DFT results

Si0.5Ge0.5(100)-(2×1) slab with every dimer atom bonded to a single H, etch step (*Si)2(*SiH)GeH + HF(g) → (*Si)2GeHF + *SiH2 (HF breaking the Ge-Si dimer bond), one Ge at the site coordinated before the step to H at 1.54 Å and Si at 2.40, 2.41 and 2.44 Å, 1.22 nm² simulation cell by r2SCAN+rVV10 (remark: one random arrangement of the alloy) => equilibrium length of the newly formed Ge-F bond in the optimized product structure 1.76 Å, equilibrium length of the newly formed Si-H bond in the optimized product structure 1.48 Å
gas-phase reaction CH3CH2OH → CH2OH + CH3 by ωB97M-V//PBE0-D3(BJ) (remark: not checked against measurements) => reaction enthalpy at 298 K 363.2 kJ mol⁻¹
an O vacancy in amorphous InGaZnO4 (cooled at 3 K/ps), 168-atom sample no. 4 by HSE06 + transition-state theory with r2SCAN prefactors (remark: a learned potential made the glass; not checked against measurements) => trap-limited defect diffusivity at 300 °C as log10(D in cm²/s), EF at the CBM, trapping in charge state 0 -19.0
molybdenite (moly disulfide) in P63/mmc, no. 194, Ba_Mo by HSE06 (remark: a further charge may be stable) => most positive thermodynamically stable charge state 0.00 e
hydrogen interstitial defect in a-In-Ga-O, In/Ga = 1/1, 180-atom cell, configuration 5 by HISS + transition-state theory with r2SCAN prefactors (remark: a learned potential made the glass; the activation energy is too high, to judge by measurements; the highest saddle's energy is only estimated) => base-10 logarithm of the defect diffusivity in cm²/s at 100 °C in the +1 charge state -20.9, base-10 logarithm of the defect diffusivity in cm²/s at 200 °C in the +1 charge state -16.6, base-10 logarithm of the defect diffusivity in cm²/s at 300 °C in the +1 charge state -13.8, base-10 logarithm of the defect diffusivity in cm²/s at 400 °C in the +1 charge state -11.8
H interstitial in amorphous In-Ga-Zn-O (In:Ga:Zn = 1:1:4), 156-atom cell, configuration 6 by HISS + transition-state theory with r2SCAN prefactors (remark: a learned potential made the glass; the activation energy is too high, to judge by measurements) => base-10 logarithm of the defect diffusivity in cm²/s at 100 °C in the +1 charge state -19.1, base-10 logarithm of the defect diffusivity in cm²/s at 200 °C in the +1 charge state -15.3, base-10 logarithm of the defect diffusivity in cm²/s at 300 °C in the +1 charge state -12.8, base-10 logarithm of the defect diffusivity in cm²/s at 400 °C in the +1 charge state -11.0
Li2MgIn in Fm-3m by r2SCAN + SOC (remark: not checked against measurements) => electron-phonon coupling strength λ 0.384, transport electron-phonon coupling constant λtr 0.365, logarithmically averaged phonon energy ħω_log 14.7 meV
amorphous In-Ga-Zn oxide (In:Ga:Zn = 2:1:2), O atom (neighbours Ga at 1.92 Å (which has 5 O), Zn at 2.00 Å (4 O), In at 2.04 Å (5 O)), defect-free, quenched sample 2, 1 eV broadening, energy scale calibrated to ZnO's measured peak by r2SCAN with a full core hole (remark: such values missed their lab check; a learned potential made the glass) => photon energy of the 5th of 5 absorption maxima at the oxygen K edge 546.6 eV
Si(001)-(2×1) slab with the remaining surface sites passivated by hydrogen, band of the antisymmetric deformation of SiH3 bonded to Ge (2 modes per cell) at the reacting site after the step SiH4(g) → SiH3* + H* (at the two atoms of one dimer (bare Si and bare Ge)), simulation cell of 2.4 nm² by rev-vdW-DF2 (remark: the product may have lower forms) => intensity-weighted average harmonic wavenumber 907 1/cm
amorphous phase of In-Ga-Zn-O with 1:2:1 cation stoichiometry, Ga atom (neighbours O at 1.78, 1.79 and 1.89 Å; nearest metal Zn at 2.73 Å; 1.83 Å from the defect) at an O vacancy holding one H (charge 0; as H on metal; the missing O was bonded to 1 In and 2 Ga; nearest metals In at 1.5 Å, Ga at 1.8 Å, Zn at 2.3 Å, Ga at 2.8 Å and Zn at 3.7 Å) by HSE06 on r2SCAN geometries (remark: not checked against measurements; a learned potential made the glass; this method's Ga and In couplings were 30 to 70% too small in two measured radicals; the isotropic part lacks core polarization; this form is never the stable one in HSE06) => isotropic hyperfine coupling a_iso of gallium-69 451 MHz, ⁶⁹Ga principal hyperfine coupling (smallest in magnitude) 400 MHz, principal ⁶⁹Ga hyperfine coupling constant of intermediate magnitude 406 MHz, largest-magnitude ⁶⁹Ga A-tensor principal component 546 MHz
gas-phase ion-pair formation e⁻ + SiH3(OtBu) → SiH2(OtBu)⁺ + H⁻ + e⁻ by CCSD(T)//ωB97X-D3(BJ) (remark: not checked against measurements) => reaction threshold energy from thermochemistry at 0 K 9.85 eV
N adlayer on the mixed Co/Si-terminated CoSi2(110) surface, A = 1.21 nm² by rev-vdW-DF2 (remark: the surface itself rearranges; lies above a mixture of thinner and denser layers in rev-vdW-DF2) => eΦ at an adsorbate coverage of 7.4 per nm² 6.28 eV, average net Bader charge on each adsorbate at 7.4 nm^-2 -1.99 e
amorphous Ga-Zn oxide (Ga:Zn = 1:5), O atom (neighbours Ga at 1.89 Å (which has 4 O), Zn at 1.98 Å (4 O), Zn at 2.03 Å (4 O), Zn at 2.10 Å (3 O); 3.37 Å from the defect) at an O vacancy (charge +1; the missing O was bonded to 4 Zn; nearest metals Zn at 1.8 Å, Zn at 2.3 Å, Zn at 2.5 Å, Zn at 2.7 Å and Zn at 3.1 Å) by HSE06 on r2SCAN geometries (remark: a learned potential made the glass; it may ionize in a larger cell; this form is never the stable one in HSE06) => s-projected atomic spin population (PAW sphere) 0.010 electrons, p-orbital spin population in the atom's PAW sphere 0.025 electrons
asymmetric 48.2° grain boundary (5 -7 1)/(-1 -1 1) (Σ15) in bcc W by r²SCAN (remark: not checked against measurements) => grain boundary energy per unit area 2.8 J/m2
Ruddlesden-Popper form of Ca2SnO4, stress-free, space group Pbca, the ideal Ruddlesden-Popper cell's axes a ≤ b by PBEsol (remark: not checked against measurements) => ⟨B–X–B⟩ angle (B = octahedral cation, X = bridging anion) 145.8 °, largest deviation of α, β or γ from 90° 1.8 °
acid hydrolysis of the Ga–N bond in the GaN cluster model Ga(OH)2(H2O)-NHGa(OH)2(H2O) by aqueous H3O⁺, microsolvated by 3 additional H2O, c(etchant) = 1 mol/L, bond hydrolysis by LC-ωPBE-D3(BJ)/SMD//B3LYP-D4 (remark: this method missed its lab check; the metal has fewer neighbors than in many solids, so may react far more easily than its film; the metal may hold too few waters; ωB97M-V's barriers on metals are below measured ones; forms with a further bridge, which can be much lower, were left out) => ΔG‡(25 °C, largest rise from reactants or any earlier minimum) 66.2 kJ mol⁻¹, log10(k_Eyring/s⁻¹) per bond at 25 °C with 1 mol/L etchant 1.2
polar orthorhombic (Pca21) ZrO2 with Ca on 3.12% of the cation sites and compensating vacancies on 1.56% of the O sites, (001) film at 0% biaxial strain, one quasi-random Zr31CaO63 cell, single domain, axis 1 the long one and 3 along the polarization as counted from fluorite by LDA (remark: not checked against measurements) => out-of-plane d33,f of a substrate-clamped film -4.36 pm/V
amorphous Ta2O5 with 4.7 OH per 100 Å² of surface, reaction Mo(CO)6 → Mo(CO)5* + CO, supercell area of 1.27 nm² by optB88-vdW//r2SCAN+rVV10 (remark: not checked against measurements; one patch of a glass that a learned potential made; the slab has a lower form) => ΔE, separated reactants → adsorbed products -0.29 eV, energy of the separated products relative to the separated reactants 0.07 eV, E_des of the gaseous product 0.36 eV
one K atom on free-standing pristine monolayer 1T-PtS2, where it lands, in a periodic sheet of 48 atoms by r2SCAN+rVV10 (remark: the spin state depends on the k-mesh) => energy of the highest occupied state referenced to the atom-side vacuum level -3.53 eV, LUMO level, with the atom-side vacuum level as zero -3.22 eV
isolated B⁰–Cl⁰ atom pair, lowest electronic state identified by scalar-relativistic r2SCAN => HOMO eigenvalue at an interatomic distance of 0.7 Å -3.14 eV, HOMO eigenvalue at an interatomic distance of 0.8 Å -3.77 eV, HOMO eigenvalue at an interatomic distance of 0.9 Å -4.25 eV, HOMO eigenvalue at an interatomic distance of 1 Å -4.52 eV, HOMO eigenvalue at an interatomic distance of 1.1 Å -4.71 eV, HOMO eigenvalue at an interatomic distance of 1.2 Å -4.90 eV
isolated Al⁰–Ir⁰ atom pair, lowest-energy state found, with respect to the isolated atoms by scalar-relativistic PBE0 (remark: not checked against measurements) => potential energy of interaction with the atoms 0.6 Å apart 795.6 eV, potential energy of interaction with the atoms 0.7 Å apart 469.1 eV, potential energy of interaction with the atoms 0.8 Å apart 288.1 eV
amorphous phase of In-Ga-Zn-O with 5:1:3 cation stoichiometry, O atom (bonded to 2 In, 1 Ga and 1 Zn; 3.43 Å from the defect) at interstitial H (charge +1; as a hydroxyl; nearest metals Zn at 2.3 Å, In at 2.6 Å, In at 2.7 Å, In at 2.7 Å and Zn at 3.0 Å) by LAK on r2SCAN geometries (remark: such values missed their lab check; a learned potential made the glass) => ¹⁷O NMR quadrupolar coupling parameter C_Q -1.70 MHz
gas-phase dissociative ionization e⁻ + SiH3(hmds) → SiH3 + hmds⁺ (rearranged) + 2 e⁻, hmds: bis(trimethylsilyl)amido by PBE0-D3(BJ)//ωB97X-D3(BJ) (remark: not checked against measurements) => reaction threshold energy from thermochemistry at 0 K 10.01 eV
P42/nmc tetragonal HfO2 containing 6.25% titanium on the metal sites, polar-phase (001) in-plane lattice, ε∥ = -1%, this phase in its lowest-energy epitaxial orientation, single quasirandom Hf30Ti2O64 supercell by r2SCAN+rVV10 (remark: this method missed its lab check; the tetragonal cell is distorted, and is tetragonal only on average) => average clamped static dielectric constant 26.8, static permittivity normal to the film at fixed strain, with its fourfold axis in the film's plane 31.2, minimum principal static dielectric constant (clamped, constant strain) 18.8, middle principal static relative permittivity at fixed strain 29.7, largest principal static relative permittivity ε^S 32.0
dissociation of adsorbed TiF4 into adsorbed TiF3 and F on the N/Ti-terminated TiN(100) surface by rev-vdW-DF2 => TS Ti···F distance (bond cleavage) 3.76 Å, ν_imag of the transition state (magnitude, slab frozen) 129 1/cm, net adsorbate charge at the transition state from Bader analysis -1.08 e, zero-point energy correction to the forward activation energy -0.03 eV
B1 MgO, (001) layer biaxially strained by +1%, I4/mmm space group, pseudocubic a axis no longer than b by LDA (remark: not checked against measurements) => unit-cell edge length a 4.203 Å, unit cell parameter b 4.203 Å, unit-cell dimension c 4.138 Å, Vf.u. 18.28 Å³
gas-phase reaction GaF3(NH2Me) → GaF3 + MeNH2 by CCSD(T)//PBE0-D3(BJ) => BDE_298 171.8 kJ mol⁻¹
dissociation of TaCl4(O2CH) into TaCl3(O2CH) and Cl in the gas phase by B2GP-PLYP-D3(BJ)//ωB97X-D3(BJ) (remark: not checked against measurements) => bond strength (BDE, 0 K) 3.97 eV
IrAl in Pm-3m, no. 221, V_Ir–S complex by r2SCAN+rVV10 on rescaled r2SCAN geometries (remark: not checked against measurements; the real crystal is probably full of vacancies, unlike this ideal one; the small cell strains the interstitial, raising its energy) => log10 of the vacancy concentration per host atom required to trap 50% of the S at 100 °C -52.1, log10 of the vacancy concentration per host atom required to trap 50% of the S at 400 °C -29.2, log10 of the vacancy concentration per host atom required to trap 50% of the S at 800 °C -18.5
a-Si:H (10% H, H12Si108 cell), reaction Si-H + HF → Si-F + H2 of one molecule with one Si-H bond, at one 1.5 Å bond picked as typical, with the attacked Si bonded to H at 1.50, Si at 2.30, Si at 2.30 and Si at 2.36 Å, and the leaving H to 1 Si, with the molecule beside it, before it reacts by r2SCAN+rVV10 (remark: a learned potential made the glass) => leaving-group distance d(Si–H_lg) at the attacked Si 1.51 Å, r(Si_attacked–F_molecule) 3.98 Å, distance between the attacking molecule's fluorine and the transferring hydrogen 0.94 Å, leaving-H to transferred-H distance 1.65 Å
Ni(acac)2 adsorbed on Al/Ni-terminated NiAl(110) precovered with 1.8 acac per nm², 1.64 nm² cell, acac: acetylacetonate by RPBE//rev-vdW-DF2 (remark: the same calculation in rev-vdW-DF2 missed its lab check on clean surfaces) => adsorption energy (negative values indicate binding) 0.91 eV, weakening of adsorption relative to the clean surface (positive if weaker) 0.84 eV
fluorinated wurtzite ZnO(10-10) with 11.9 F/nm², ligand transfer F* + HBr → Br* + HF, which hands Br to a top Zn atom (originally bonded to 4 F and 1 O), cell area 1.34 nm² by r2SCAN+rVV10 (remark: not checked against measurements; the surface is metastable, as it has a lower form) => binding energy of the reactant on the surface before reaction (negative if bound) -0.44 eV, net reaction energy including product desorption, relative to the separated reactants -0.71 eV, reaction energy before product desorption, relative to the separated reactants -1.03 eV, desorption energy of the volatile product 0.32 eV